r2SCAN+SOC predicts that Ba3Cu6Si2Ge (space group C2/m) (remark: doubtful: it includes the strain energy of another functional's geometry) has an energy of mixing from BaCu2Si and BaCu2Ge in the R-3m structure of 0.612 meV/atom.